According to r2SCAN+rVV10, a surface Al atom (bonded to 3 O, and to Cl of the adsorbate; 1.7 Å below the adsorbate-free surface's top heavy atom) beside reacted BCl3 (split into BCl2 (on O) and Cl (on Al)) on hydroxyl-covered α-Al2O3(0001) bearing 5.1 bridging and 5.1 terminal OH per nm² (areal coverage of 0.73 per square nanometer) (remark: other products may be lower) has a smallest bonded Al–O distance of 1.73 Å, a length of the longest aluminum–oxygen bond of 1.83 Å and an Al(surface)-Cl(adsorbate) bond distance of 2.11 Å.
At the r2SCAN+rVV10 level, an Al atom (in C3H8AlO2; bonded to 2 O, and to 2 O of the surface) of the adsorbed product of the step O-AlMe(OiPr)* + H2O → O-Al(OH)(OiPr)* + CH4 (earlier: AlMe2(OiPr) monomer binds at O-H and loses Me as CH4) on hydroxylated monoclinic HfO2(-111) surface (2.3 terminal OH/nm², 2.3 bridging OH/nm²) (areal coverage of 0.76 per square nanometer) (remark: the product may have lower forms) shows a smallest bonded Al–O distance of 1.70 Å, a length of the longest aluminum–oxygen bond of 1.79 Å, a closest Al–O contact distance to the surface of 1.73 Å, a largest Al(adsorbate)–O(surface) bond distance of 1.81 Å and a height relative to the topmost heavy atom of the surface before adsorption of 0.7 Å.